Calculated properties

Task: estimate the N12 result for SrTeO4 in R-3m (remark: doubtful: the cell is unstable against strain in DFT).
Answer: c$_{11}$ 153.3 GPa, c$_{12}$ 180.3 GPa, c$_{13}$ 89.05 GPa, c$_{33}$ 225.5 GPa and c$_{44}$ 101.3 GPa

Q: What does EAM (force field) give for Fe$_{3}$Mo in I4/mmm, no. 139 (remark: doubtful: it relaxed to a cell whose proportions differ from the given one's by over 8%)?
A: The c$_{11}$ is 47.49 GPa, the c$_{12}$ is 210.1 GPa, the c$_{13}$ is 122.8 GPa, the c$_{33}$ is 195.0 GPa and the c$_{44}$ is 70.21 GPa.

Q: What does PET-MAD-S 1.6+D3(BJ) (machine-learned potential) give for AgMg$_{2}$Sb in Fm$\bar{3}$m, no. 225?
A: The c$_{11}$ is 54.70 GPa, the c$_{12}$ is 62.33 GPa and the c$_{44}$ is 11.04 GPa.

Q: What does SevenNet-0 (machine-learned potential) give for GdLiO$_{2}$ in R$\bar{3}$m, no. 166?
A: The c$_{11}$ is 159.3 GPa, the c$_{12}$ is 59.07 GPa, the c$_{13}$ is 43.73 GPa, the c$_{33}$ is 189.4 GPa and the c$_{44}$ is -2.29 GPa.

Task: estimate the PBEsol result for O$_{4}$PbZn$_{3}$ in P$\bar{4}$m2, no. 115 (remark: doubtful: the cell is unstable against strain in DFT).
Answer: c$_{11}$ 182.9 GPa, c$_{12}$ 73.63 GPa, c$_{13}$ 110.2 GPa, c$_{33}$ 134.5 GPa and c$_{44}$ -316.1 GPa

Task: estimate the SevenNet-l3i5 (machine-learned potential) result for Al$_{2}$ScSi in I4/mmm, no. 139.
Answer: c$_{11}$ 116.6 GPa, c$_{12}$ 122.8 GPa, c$_{13}$ 44.73 GPa, c$_{33}$ 151.9 GPa and c$_{44}$ 22.76 GPa

Task: estimate the PET-OMAD-S (machine-learned potential) result for Ga$_{4}$V$_{2}$Zn in I4/mmm, no. 139 (remark: doubtful: the cell is unstable against strain in DFT).
Answer: c$_{11}$ 96.86 GPa, c$_{12}$ 147.7 GPa, c$_{13}$ 72.29 GPa, c$_{33}$ 197.2 GPa and c$_{44}$ 56.49 GPa

Q: What does PET-OMat-S (machine-learned potential) give for InIrSrTi in F$\bar{4}$3m, no. 216 (remark: doubtful: the cell is unstable against strain in DFT)?
A: The c$_{11}$ is 124.6 GPa, the c$_{12}$ is 85.59 GPa and the c$_{44}$ is -23.98 GPa.

Q: What does PBEsol give for CuMnSb in P4/nmm (remark: doubtful: the cell is unstable against strain in DFT)?
A: The c$_{11}$ is 83.55 GPa, the c$_{12}$ is 131.2 GPa, the c$_{13}$ is 101.7 GPa, the c$_{33}$ is 172.1 GPa and the c$_{44}$ is 53.13 GPa.

Task: estimate the PET-MAD-S 1.6 (machine-learned potential) result for As$_{2}$GePb in I$\bar{4}$2d, no. 122 (remark: doubtful: it relaxed to a cell whose proportions differ from the given one's by over 8%).
Answer: c$_{11}$ 97.14 GPa, c$_{12}$ 54.52 GPa, c$_{13}$ 33.48 GPa, c$_{33}$ 37.88 GPa and c$_{44}$ 12.89 GPa

Task: estimate the PET-OMat-S (machine-learned potential) result for Sc2VMoGa2 in P-4m2 (remark: doubtful: the cell is unstable against strain in DFT).
Answer: c$_{11}$ 95.39 GPa, c$_{12}$ 126.6 GPa, c$_{13}$ 72.42 GPa, c$_{33}$ 182.6 GPa and c$_{44}$ 54.32 GPa

Q: What does PET-OMat-S+D3(BJ) (machine-learned potential) give for I$_{6}$VZr in P$\bar{3}$1m, no. 162 (remark: not the ground state)?
A: The c$_{11}$ is 28.89 GPa, the c$_{12}$ is 3.57 GPa, the c$_{13}$ is 1.95 GPa, the c$_{33}$ is 44.27 GPa and the c$_{44}$ is -0.83 GPa.

Task: estimate the PBEsol result for Al$_{2}$ScZn in F$\bar{4}$3m, no. 216 (remark: doubtful: the cell is unstable against strain in DFT).
Answer: c$_{11}$ 47.24 GPa, c$_{12}$ 94.85 GPa and c$_{44}$ 36.31 GPa

Task: estimate the PBEsol result for PdPt$_{2}$Zn$_{4}$ in I4/mmm, no. 139 (remark: doubtful: the cell is unstable against strain in DFT).
Answer: c$_{11}$ 159.6 GPa, c$_{12}$ 178.7 GPa, c$_{13}$ 122.8 GPa, c$_{33}$ 246.9 GPa and c$_{44}$ 84.13 GPa

Task: estimate the PET-OMat-S (machine-learned potential) result for AgHfPd$_{2}$ in P4/mmm, no. 123.
Answer: c$_{11}$ 204.0 GPa, c$_{12}$ 97.77 GPa, c$_{13}$ 140.8 GPa, c$_{33}$ 166.5 GPa and c$_{44}$ 68.96 GPa

Task: estimate the WC result for LiRbHgTe in F-43m (remark: doubtful: the cell is unstable against strain in DFT).
Answer: c$_{11}$ 34.78 GPa, c$_{12}$ 13.44 GPa and c$_{44}$ -25.21 GPa

Task: estimate the MACE-MPA-0 (machine-learned potential) result for CGaSc$_{3}$ in P6$_{3}$/mmc, no. 194.
Answer: c$_{11}$ 174.4 GPa, c$_{12}$ 37.82 GPa, c$_{13}$ 15.50 GPa, c$_{33}$ 99.17 GPa and c$_{44}$ -4.55 GPa

Task: estimate the PBEsol result for VFe2Ni in R-3m (remark: doubtful: the cell is unstable against strain in DFT).
Answer: c$_{11}$ 264.5 GPa, c$_{12}$ 188.9 GPa, c$_{13}$ 90.16 GPa, c$_{33}$ 388.9 GPa and c$_{44}$ -28.23 GPa

Q: What does GFN1-xTB (tight binding) give for Ga$_{5}$N$_{4}$Sb in I$\bar{4}$m2, no. 119?
A: The c$_{11}$ is 95.48 GPa, the c$_{12}$ is 73.03 GPa, the c$_{13}$ is 82.80 GPa, the c$_{33}$ is 140.2 GPa and the c$_{44}$ is -865.1 GPa.

Q: What does SevenNet-l3i5 (machine-learned potential) give for AuBaCaSb in F$\bar{4}$3m, no. 216?
A: The c$_{11}$ is 54.38 GPa, the c$_{12}$ is 27.90 GPa and the c$_{44}$ is -1.81 GPa.

Task: estimate the PBEsol result for AlGa$_{3}$N$_{3}$Sb in R3m, no. 160 (remark: doubtful: the cell is unstable against strain in DFT).
Answer: c$_{11}$ 227.3 GPa, c$_{12}$ 94.76 GPa, c$_{13}$ 26.17 GPa, c$_{33}$ 44.10 GPa and c$_{44}$ -41.85 GPa

Task: estimate the PBEsol result for Hg$_{2}$Rh$_{3}$Sb in P$\bar{3}$m1, no. 164 (remark: doubtful: the cell is unstable against strain in DFT).
Answer: c$_{11}$ 232.9 GPa, c$_{12}$ 163.5 GPa, c$_{13}$ 130.2 GPa, c$_{33}$ 255.9 GPa and c$_{44}$ 6.75 GPa

Q: What does PBEsol give for BMg$_{3}$N$_{3}$ in P4/mmm, no. 123 (external pressure of 15 GPa)?
A: The c$_{11}$ is 369.1 GPa, the c$_{12}$ is 76.23 GPa, the c$_{13}$ is 85.45 GPa, the c$_{33}$ is 343.1 GPa and the c$_{44}$ is -4.98 GPa.

Q: What does PBEsol give for K2PbCl6 in P-3m1?
A: The c$_{11}$ is 28.49 GPa, the c$_{12}$ is 10.54 GPa, the c$_{13}$ is 1.63 GPa, the c$_{33}$ is 8.22 GPa and the c$_{44}$ is -4.41 GPa.

Task: estimate the PET-MAD-S 1.6+D3(BJ) (machine-learned potential) result for NaRhSe2 in R3m (remark: doubtful: the cell is unstable against strain in DFT).
Answer: c$_{11}$ 112.6 GPa, c$_{12}$ 44.97 GPa, c$_{13}$ 33.50 GPa, c$_{33}$ 110.2 GPa and c$_{44}$ -27.20 GPa

Task: estimate the PBEsol result for AuGaNi$_{2}$ in Fm$\bar{3}$m, no. 225 (remark: doubtful: the cell is unstable against strain in DFT).
Answer: c$_{11}$ 174.2 GPa, c$_{12}$ 194.7 GPa and c$_{44}$ 42.01 GPa

Task: estimate the PET-OMat-S (machine-learned potential) result for AgNbNiTa in P4mm, no. 99.
Answer: c$_{11}$ 166.9 GPa, c$_{12}$ 193.8 GPa, c$_{13}$ 128.9 GPa, c$_{33}$ 187.1 GPa and c$_{44}$ 64.58 GPa

Task: estimate the SevenNet-l3i5 (machine-learned potential) result for AgAlPtRu in F$\bar{4}$3m, no. 216.
Answer: c$_{11}$ 203.4 GPa, c$_{12}$ 204.6 GPa and c$_{44}$ 53.75 GPa

Task: estimate the PET-OMAD-S (machine-learned potential) result for InLuSc in P4/nmm, no. 129.
Answer: c$_{11}$ 67.80 GPa, c$_{12}$ 45.99 GPa, c$_{13}$ 40.62 GPa, c$_{33}$ 111.9 GPa and c$_{44}$ -7.07 GPa

Task: estimate the MACE-MPA-0 (machine-learned potential) result for B$_{2}$HfPt$_{2}$ in I4/mmm, no. 139 (remark: doubtful: the cell is unstable against strain in DFT).
Answer: c$_{11}$ 190.0 GPa, c$_{12}$ 314.9 GPa, c$_{13}$ 158.8 GPa, c$_{33}$ 363.9 GPa and c$_{44}$ 91.93 GPa

Task: estimate the PBEsol result for Ta5Ru3 in P4/mmm (remark: doubtful: the cell is unstable against strain in DFT).
Answer: c$_{11}$ 250.9 GPa, c$_{12}$ 300.6 GPa, c$_{13}$ 224.7 GPa, c$_{33}$ 315.2 GPa and c$_{44}$ 96.42 GPa

Q: What does PBEsol give for CuTa in P4/nmm, no. 129 (remark: doubtful: the cell is unstable against strain in DFT)?
A: The c$_{11}$ is 124.9 GPa, the c$_{12}$ is 280.9 GPa, the c$_{13}$ is 164.8 GPa, the c$_{33}$ is 282.3 GPa and the c$_{44}$ is 73.69 GPa.